Computed values

Calculations on RbSmO$_2$ (0001) covered by MgI$_2$ (0001) with r²SCAN+rVV10 yield an interface separation energy of 0.126 J/m^2, a shortest distance across the interface of 3.75 Å and an interface dipole of 0.859 eV.

With r²SCAN+rVV10 with HSE06 band edges, we obtain for Fm-3m Ag(110) on I41/amd ScVO4(101) (remark: this method failed a lab check: a barrier's change between two metals on one substrate) an electron injection barrier of 0.391 eV and a hole injection barrier of 3.75 eV.